| Compound | Space group | Case | Method | Remark | Result |
|---|---|---|---|---|---|
| MgAl2O4 spinel | Fd-3m | P on Mg's site | HSE | a charge may not be stable; the host's gap may be too narrow | (+/0) thermodynamic transition level above the valence band edge 5.28 eV; (+/0) thermodynamic transition level below the conduction band edge 1.90 eV; (0/-) thermodynamic transition level above the valence band edge 5.48 eV; (0/-) thermodynamic transition level below the conduction band edge 1.71 eV |
| amorphous In-Ga-Zn-O (In:Ga:Zn = 1:4:1) | - | O atom (of a hydroxyl; neighbours Ga at 1.87 Å (which has 5 O), Ga at 1.98 Å (5 O); H at 0.964 Å; 0.96 Å from the defect) at interstitial H (charge +1; as a hydroxyl; nearest metals Ga at 2.5 Å, Ga at 2.5 Å, Ga at 2.8 Å, Ga at 2.8 Å and In at 3.0 Å), broadening of 1 eV, energy axis shifted so the ZnO peak matches experiment | LAK with a full core hole on r²SCAN geometries | not checked against measurements; a learned potential made the glass | maximum cross-section σ$_{max}$ of the 1st of 2 O K-edge absorption peaks 1.58 Mb; σ$_{abs}$ at O K-edge peak 2 of 2 0.52 Mb |